Calculated properties

TiSiC2 (P6_3mc, hexagonal), (11-20)-oriented surface, 8.1-Å-thick slab; PW91; E_vac − E_VBM 4.03 eV